CsAgZnS2 (Cmme, orthorhombic)
functional: r²SCAN+rVV10 shifted to the HSE06 gap
refractive index for 589 nm light polarised parallel to the a-axis: 2.37
n (E ∥ b, λ = 589 nm): 2.21
refractive index n_c at 589 nm: 2.34

α-PbF2 (Pnma)
functional: r²SCAN shifted to the HSE06 gap+SOC
refractive index for 589 nm light polarised parallel to the a-axis: 1.94
n (E ∥ b, λ = 589 nm): 1.94
refractive index n_c at 589 nm: 1.92
expt.: refractive index 1.847 (at 589 nm, cation coordination 9, mean if anisotropic), refractive index 1.83 (orthorhombic, powder, average index)

CsTlCuCl6 (C2, monoclinic)
functional: r²SCAN+rVV10 shifted to the HSE06 gap
refractive index (589 nm, 41° from c): 1.70
RI at 589 nm (vibration direction 48° from a): 1.81
n (E ∥ b, λ = 589 nm): 1.82

NiTa2O6 (P321, trigonal)
functional: r²SCAN+U shifted to the HSE06 gap
refractive index for 589 nm light polarised normal to the c axis: 2.24
refractive index n_c at 589 nm: 2.34

K2CeW3O12 (R-3m)
functional: r²SCAN shifted to the HSE06 gap
refractive index for 589 nm light polarised normal to the c axis: 2.18
refractive index n_c at 589 nm: 2.26

Rb2LiBO3 (C2, monoclinic)
functional: r²SCAN shifted to the HSE06 gap
RI at 589 nm (vibration direction 42° from a): 1.61
n (E ∥ b, λ = 589 nm): 1.63
refractive index (589 nm, 30° from c): 1.64

CsLaGe2O6 (C2/c)
functional: r²SCAN shifted to the HSE06 gap
refractive index (589 nm, 24° from c): 1.76
RI at 589 nm (vibration direction 34° from a): 1.81
n (E ∥ b, λ = 589 nm): 1.81

Fr2US4 (I4/mmm, tetragonal)
functional: r²SCAN+rVV10 shifted to the HSE06 gap
refractive index for 589 nm light polarised normal to the c axis: 1.52
refractive index n_c at 589 nm: 3.11

Ca2(O2)Br2 (C2/m)
functional: r²SCAN+rVV10 shifted to the HSE06 gap
refractive index (589 nm, 37° from c): 1.74
RI at 589 nm (vibration direction 41° from a): 1.77
n (E ∥ b, λ = 589 nm): 1.84

Cs3Na3CdBr8 (R-3m, rhombohedral)
functional: r²SCAN+rVV10 shifted to the HSE06 gap
refractive index for 589 nm light polarised normal to the c axis: 1.72
refractive index n_c at 589 nm: 1.74

V2O2F3 (Cc, monoclinic)
functional: r²SCAN+U shifted to the HSE06 gap
n(589 nm) nearly ⊥ bc: 1.93
refractive index (589 nm, 6° from c): 3.26
n (E ∥ b, λ = 589 nm): 3.92

C24H30N6O6S2 (P-1, triclinic)
functional: r²SCAN+rVV10 shifted to the HSE06 gap
refractive index at 589 nm for light polarized at 22° to b: 1.64
RI at 589 nm (vibration direction 21° from a): 1.89
refractive index (589 nm, 15° from c): 2.11

monoclinic GeAs
functional: r²SCAN+rVV10 shifted to the HSE06 gap
RI at 589 nm (vibration direction 6° from a): 3.93
n (E ∥ b, λ = 589 nm): 4.36
refractive index n for 589 nm light polarised almost normal to the a–b plane: 4.55

Pb3As2Te2S4 (R-3m, rhombohedral)
functional: r²SCAN+rVV10 shifted to the HSE06 gap
refractive index for 589 nm light polarised normal to the c axis: 6.08
refractive index n_c at 589 nm: 5.61

RbPbLaBr6 (P-31c, trigonal)
functional: r²SCAN+rVV10 shifted to the HSE06 gap
refractive index for 589 nm light polarised normal to the c axis: 1.87
refractive index n_c at 589 nm: 1.83

NiAlS2 (I212121, orthorhombic)
functional: r²SCAN shifted to the HSE06 gap
refractive index for 589 nm light polarised parallel to the a-axis: 5.42
n (E ∥ b, λ = 589 nm): 3.17
refractive index n_c at 589 nm: 5.83

RbKNa2S2 (P4mm, tetragonal)
functional: r²SCAN+rVV10 shifted to the HSE06 gap
refractive index for 589 nm light polarised normal to the c axis: 1.90
refractive index n_c at 589 nm: 1.93

Li2SnGeCl6 (R3, rhombohedral)
functional: r²SCAN+rVV10 shifted to the HSE06 gap
refractive index for 589 nm light polarised normal to the c axis: 1.98
refractive index n_c at 589 nm: 1.96

Rb2NiPd3F12 (C2, monoclinic)
functional: r²SCAN+U shifted to the HSE06 gap
index of refraction at 589 nm for light polarized perpendicular to the ab-plane: 1.78
refractive index for 589 nm light polarised parallel to the a-axis: 1.85
n (E ∥ b, λ = 589 nm): 2.09

C6H14Cl2N2O2Pt (Pc, monoclinic)
functional: r²SCAN+rVV10 shifted to the HSE06 gap
RI (589 nm, ⊥ bc plane): 1.70
n (E ∥ b, λ = 589 nm): 1.78
refractive index n_c at 589 nm: 1.87

Na3Tl2AcO6 (C2/m, monoclinic)
functional: r²SCAN shifted to the HSE06 gap
refractive index (589 nm, 31° from c): 2.14
n (E ∥ b, λ = 589 nm): 2.26
RI at 589 nm (vibration direction 44° from a): 2.28

Ge4SeS3 (Pm)
functional: r²SCAN+rVV10 shifted to the HSE06 gap
refractive index n for 589 nm light polarised almost normal to the a–b plane: 3.21
RI at 589 nm (vibration direction 4° from a): 4.05
n (E ∥ b, λ = 589 nm): 6.05

Sr3Mn2PuO9 (C2/m)
functional: r²SCAN+U shifted to the HSE06 gap
RI at 589 nm (vibration direction 35° from a): 1.48
refractive index (589 nm, 36° from c): 2.39
n (E ∥ b, λ = 589 nm): 2.61

C4H2Ag2O4 (P21/c, monoclinic)
functional: r²SCAN+rVV10 shifted to the HSE06 gap
refractive index (589 nm, 30° from c): 1.95
n (E ∥ b, λ = 589 nm): 1.96
RI at 589 nm (vibration direction 43° from a): 2.21